First-principles data

Q: What does HSE06 hybrid DFT give for SrCuP(11-20) (space group P-6m2, no. 187) (10.1 Å film)?
A: The conduction band minimum below the vacuum level is 2.63 eV.

Task: estimate the HSE06 hybrid DFT result for KSnF3(10-11) (space group R-3, no. 148) (10.7 Å film).
Answer: conduction band minimum below the vacuum level 1.09 eV